Computed values

Calculations on K3HSe2O8 (C2/c) with r2SCAN shifted to the HSE06 gap yield a refractive index at 589 nm nearly normal to the bc plane of 1.59, a 589 nm refractive index for polarization 4° off the c-axis of 1.63 and a b-axis refractive index at 589 nm of 1.65.